Computed values

Compound  Space group  System  Functional  Mean nearest-neighbour (NN) spacing [Å]  Slab thickness between the outermost nuclei [Å]  Minimum atomic pair distance r_min [Å]
CoRuAl2  P4/mmm  (110) slab, 6.2 Å film  PBEsol  2.473  4.155  2.399
Ti2CN  R-3m  (10-10) surface, 4.3 Å film  PBEsol  1.962  3.901  1.845
CdScInO4  R3m  (11-20) slab, 3.5 Å film  PBE  2.061  2.520  1.940
Pt2SSeTe2  P3m1  (11-20) slab, 3.9 Å film  PBEsol  2.434  2.997  2.306
rutile VO2  P42/mnm  (100) surface, 11.5 Å film  PBE  1.856  11.13  1.750
FeNiB2  Amm2  (110) slab, 4.1 Å film  PBEsol  1.880  2.930  1.751
TiMoN  I41md  (110) surface, 7.4 Å film  PBEsol  1.976  5.984  1.854
MgAl2N2  R-3m  (11-20) slab, 4.5 Å film  PBE  1.889  3.490  1.822
NbPS  Immm  (001) slab, 5.9 Å film  PBEsol  2.420  4.709  2.217
matlockite-type LaOCl  -  (100) slab, 8.1 Å film  PBEsol  2.523  6.185  2.249
InGaS3  R3c  (11-20) slab, 9.5 Å film  PBEsol  2.322  9.384  2.213
Sc3AlN4  R-3m  (11-20) slab, 6.3 Å film  PBE  2.007  4.643  1.887